Computed values

quartz (SiO2) (P3_221), C_O-Mg_Si associate, energetically preferred configuration in each charge state by r2SCAN (remark: the spin is unsure; the supercell may bias an open shell's anisotropy; not checked against measurements) → formation energy sensitivity to equibiaxial tensile strain in the (001) plane for the defect with charge 0, ∂E_form/∂ε 63 meV/%, dE_f/dε for uniaxial stress ∥ [100] (ε > 0 in tension, q = 0, min. over orientations) -73 meV/%, strain derivative of the defect formation energy for uniaxial stress along [100] (tensile strain positive), charge state 0, maximum over defect orientations 112 meV/%
rock salt MgO, Al_Mg-N_O associate, energetically preferred configuration in each charge state by r2SCAN (remark: the pair may not be bound; the supercell may bias an open shell's anisotropy; not checked against measurements) → minimum dE_f/dε over defect orientations for biaxial tensile strain in the (001) plane, q = +2, EF at the VBM -52 meV/%, max. slope of formation energy vs. (001) biaxial tensile strain across orientational variants of the defect, q = +2, EF = VBM -30 meV/%, dE_f/dε for uniaxial stress ∥ [110] (ε > 0 in tension, q = +2, EF = E_VBM, min. over orientations) -25 meV/%, max ∂E_form/∂ε for [110] uniaxial stress, tension positive, maximum taken over orientations, charge state q = +2, εF = VBM -14 meV/%
hexagonal La2O3 (P-3m1), F_O-Hf_La associate, energetically preferred configuration in each charge state by r2SCAN (remark: the supercell may bias an open shell's anisotropy; unreliable, as a carrier is only weakly bound; not checked against measurements) → slope of defect formation energy vs. (001) biaxial tensile strain, charge state +1, Fermi level at VBM 66 meV/%, dE_f/dε for uniaxial stress ∥ [100] (ε > 0 in tension, q = +1, EF = E_VBM, min. over orientations) -39 meV/%, max ∂E_form/∂ε for [100] uniaxial stress, tension positive, maximum taken over orientations, charge state q = +1, εF = VBM 44 meV/%
monoclinic ZrO2, N_O-Sr_Zr associate, energetically preferred configuration in each charge state by r2SCAN (remark: the supercell may bias an open shell's anisotropy; not checked against measurements) → slope of defect formation energy vs. (001) biaxial tensile strain, charge state +2, Fermi level at VBM -145 meV/%, slope of defect formation energy vs. tensile strain, uniaxial stress along [100], charge +2, Fermi level at the valence band edge -66 meV/%
α-quartz GeO2 (P3_121), N_O-H_i associate, energetically preferred configuration in each charge state by DD-r²SCAN (remark: the supercell may bias an open shell's anisotropy; not checked against measurements) → slope of defect formation energy vs. (001) biaxial tensile strain, charge state +1, Fermi level at VBM 1 meV/%, dE_f/dε for uniaxial stress ∥ [100] (ε > 0 in tension, q = +1, EF = E_VBM, min. over orientations) -16 meV/%, max ∂E_form/∂ε for [100] uniaxial stress, tension positive, maximum taken over orientations, charge state q = +1, εF = VBM 12 meV/%
beta-Ga2O3 (C2/m), Ca_Ga-Sn_Ga associate, energetically preferred configuration in each charge state by HSE06 (remark: the supercell may bias an open shell's anisotropy; not checked against measurements) → slope of defect formation energy vs. (001) biaxial tensile strain, charge state +1, Fermi level at VBM -321 meV/%, slope of defect formation energy vs. tensile strain, uniaxial stress along [100], charge +1, Fermi level at the valence band edge -64 meV/%
rhombohedral AlLaO3, Mn_Al, energetically preferred configuration in each charge state by r2SCAN (remark: rough, as the host's stress is far from linear; the supercell may bias an open shell's anisotropy; not checked against measurements) → formation energy sensitivity to equibiaxial tensile strain in the (001) plane for the defect with charge 0, ∂E_form/∂ε -122 meV/%, dE_f/dε for uniaxial stress ∥ [100] (ε > 0 in tension, q = 0, min. over orientations) -40 meV/%, strain derivative of the defect formation energy for uniaxial stress along [100] (tensile strain positive), charge state 0, maximum over defect orientations -13 meV/%
alpha-Al2O3 (R-3c), C on Al's site next to Cl on O's site, in its lowest form at each charge by HSE06 (remark: the supercell may bias an open shell's anisotropy; not checked against measurements) → slope of defect formation energy vs. (001) biaxial tensile strain, charge state +1, Fermi level at VBM -217 meV/%, dE_f/dε for uniaxial stress ∥ [100] (ε > 0 in tension, q = +1, EF = E_VBM, min. over orientations) -122 meV/%, max ∂E_form/∂ε for [100] uniaxial stress, tension positive, maximum taken over orientations, charge state q = +1, εF = VBM -30 meV/%